Computed values

tetragonal C41Si39 (P-4) (element: C) was studied in DFT (r2SCAN), where its average screening-induced shift of the carbon 1s level equals -0.17 eV.
Within DFT (r2SCAN), Th2CAs (R-3m) (element: C) is found to have an average screening-induced shift of the carbon 1s level of -1.52 eV.